Computed values

HSE06 on r2SCAN geometries predicts that an O atom (bonded to 1 In, 1 Ga and 1 Zn; 3.77 Å from the defect) at interstitial H (charge -1; as a hydroxyl; nearest metals In at 2.6 Å, Zn at 2.7 Å, In at 2.7 Å, Ga at 3.0 Å and Ga at 3.1 Å) in amorphous InGaZnO4 of low density (4.75 g/cm³) (remark: such values missed their lab check; a learned potential made the glass; metals trap two of the electrons, and in HSE06 such forms are almost never as stable as charge +1) has a ¹⁷O QCC (C_Q) of 4.20 MHz.